[r²SCAN ΔSCF on r²SCAN+rVV10 geometries] bare Ru(0001) slab, surface Ru atom (bonded to 9 Ru, and to O of the adsorbate; level with the adsorbate-free surface's top heavy atom; one of 5 alike) beside reacted RuO4 (split into O2Ru (on Ru) and 2 × O (on Ru)), at a coverage of 0.99/nm² (remark: its lab check passed, but had no case like this; other products may be lower): Ru 3d5/2 binding energy (referenced to the Fermi level, calibrated to one measured line) = 280.01 eV, ΔEB(Ru 3d5/2) relative to the substrate line = 0.01 eV, Ru 3d5/2 XPS shift due to initial-state effects, measured from the substrate's own peak = 0.08 eV, final-state contribution to the Ru 3d5/2 core-level shift relative to the substrate peak = -0.07 eV
[PBEsol ΔSCF on r²SCAN+rVV10 geometries] clean RuAl(110), surface Ru atom (bonded to 6 Al and 4 Ru, and to 2 C of the adsorbate; 0.2 Å above the adsorbate-free surface's top heavy atom; one of 2 alike) beside intact adsorbed Cr(CO)6, at a coverage of 1.00/nm² (remark: its lab check passed, but had no case like this; its calibration, in a metal, may not carry over; at best metastable, as a reacted form is lower): Ru 3d5/2 binding energy (referenced to the Fermi level, calibrated to one measured line) = 279.20 eV